Calculated properties

- unsupported AlN(100) film (NaCl structure, Fm-3m, 8 cation layers), 2×2 supercell, 2 H2O adsorbed on each surface per 32 Å² cell: r²SCAN+rVV10 (remark: not checked against measurements; it may have no barrier to the lower form; only metastable) eff. coordination no., cation layer 1 from the surface, avg. of both faces 4.3, eff. coordination no., cation layer 2 from the surface, avg. of both faces 5.8, eff. coordination no., cation layer 3 from the surface, avg. of both faces 6.0, eff. coordination no., cation layer 4 from the surface, avg. of both faces 6.0